Within DFT (r2SCAN), C incorporated on the O sublattice complexed with F incorporated on the O sublattice (C_O–F_O) in monoclinic HfO2 in P21/c, monoclinic (charge -1, on the O site with 4 Hf at 2.14 to 2.25 Å and the O site with 3 Hf at 2.04 to 2.14 Å, atom: Hf with 5 O at 2.06 to 2.26 Å, 1 C at 2.11 Å and 1 F at 2.34 Å, 2.1 Å from the defect) is found to have a ground-state Bader charge of Hf of 2.49 e and a Bader charge difference Δq of Hf (defective minus pristine crystal) of -0.16 e.